Simulation summary

| formula | case | theory | remark | enthalpy at 298 K relative to the separated reactants [kJ/mol] |
|---|---|---|---|---|
| reactant complex of the gas-phase abstraction Pt(CH3)2(cod) + H → Pt(cyclo[CH2CH2CHCHCH2CHCHCH])(CH3)2 + H2 | doublet; cod: 1,5-cyclooctadiene | r2SCAN-D4//ωB97X-D3(BJ) | not checked against measurements | -105.0 |
| ligand-transfer intermediate in the gas-phase reaction RhCl(CO)2 + Zn(C2H5)2 → Rh(C2H5)(CO)2 + Zn(C2H5)Cl | singlet, both breaking and forming bonds present | PBE0-D3(BJ)//ωB97X-D3(BJ) | not checked against measurements | -158.6 |
| reactant complex of the gas-phase protolysis MoOCl4 + (CH3)2NNH2 → MoO(CH3N(CH3)NH)Cl3 + HCl | singlet state | PBE0-D3(BJ)//ωB97X-D3(BJ) | not checked against measurements | -77.6 |
| product complex of the gas-phase reaction Si(CH3)2(N(CH3)2)2 + Si(O)(OSiH3)3 → Si(CH2)(CH3)(N(CH3)2)2 + Si(OH)(OSiH3)3 | doublet; second reactant: a molecular model of a non-bridging oxygen, which is an Si-O radical; surface modeled: silica | r2SCAN-D4//ωB97X-D3(BJ) | not checked against measurements | -140.3 |
| reactant complex of the gas-phase ligand exchange Ru(CH3)Cp(CO)2 + AlH3 → RuH(CH3)(CO)2 + AlH2Cp | singlet state | ωB97M-V//ωB97X-D3(BJ) | not checked against measurements | -49.7 |
| an intermediate of the gas-phase protolysis Ir(acac)(cod) + HI → Ir(cod)I + Hacac | singlet, whose only reacting bonds are the old Ir-O and the new Ir-I, off the path; Hacac: acetylacetone (enol), acac: acetylacetonate, cod: 1,5-cyclooctadiene | r2SCAN-D4//ωB97X-D3(BJ) | not checked against measurements | -94.6 |
| reactant complex of the gas-phase reaction Al(CH3CH(CH3)O)(CH3)2 + SiH3NHSiH3 → Al(N(SiH3)2)(CH3)2 + CH3CH(CH3)OH | singlet; second reactant: a molecular model of an imide bridge; surface modeled: silicon nitride | PW6B95-D3(BJ)//ωB97X-D3(BJ) | not checked against measurements | -71.9 |
| the reactant complex of the gas-phase addition MoO2I2 + CH3OH → MoO(CH3O)(OH)I2 | singlet | PBE0-D3(BJ)//ωB97X-D3(BJ) | not checked against measurements | -37.8 |
| product complex of the gas-phase silylation Rh(cod)Cp + SiH4 → Rh(SiH3)(cod) + CpH | singlet; cod: 1,5-cyclooctadiene | PBE0-D3(BJ)//ωB97X-D3(BJ) | not checked against measurements | 23.6 |
| reactant complex of the gas-phase ligand exchange Ir(acac)(cod) + AlH3 → IrH(cod) + AlH2(acac) | singlet; acac: acetylacetonate, cod: 1,5-cyclooctadiene | PBE0-D3(BJ)//ωB97X-D3(BJ) | not checked against measurements | -76.5 |
| ligand-transfer intermediate in the gas-phase reaction Ta(CH3)3Cl2 + BH3 → TaH(CH3)3Cl + BH2Cl | singlet, both breaking and forming bonds present | r2SCAN-D4//ωB97X-D3(BJ) | not checked against measurements | -79.2 |
| product complex of the gas-phase ligand exchange Hf(N(CH3)2)4 + AlH3 → HfH(N(CH3)2)3 + AlH2(N(CH3)2) | singlet state | PW6B95-D3(BJ)//ωB97X-D3(BJ) | not checked against measurements | -175.3 |
| product-side complex along the gas-phase abstraction path from TiI4 + CH3 to TiI3 + CH3I | calculated as a doublet | r2SCAN-D4//ωB97X-D3(BJ) | not checked against measurements | -21.1 |
| product-side complex on the gas-phase ligand-exchange pathway from RuOF4 + AlCl3 to RuOClF3 + AlCl2F | singlet state | PW6B95-D3(BJ)//ωB97X-D3(BJ) | not checked against measurements | -169.6 |
| product-side complex on the gas-phase ligand-exchange pathway from RuF5 + Zn(C2H5)2 to Ru(C2H5)F4 + Zn(C2H5)F | quartet electronic state | PBE0-D3(BJ)//ωB97X-D3(BJ) (ωB97X-V for some structures) | not checked against measurements; spin-contaminated | -291.8 |
| product complex of the gas-phase reaction HfCp2Cl2 + Si(OH)(NH2)3 → Hf(OSi(NH2)3)CpCl2 + CpH | singlet; second reactant: a molecular model of a silanol on nitride; surface modeled: silicon nitride | PW6B95-D3(BJ)//ωB97X-D3(BJ) | not checked against measurements | -46.1 |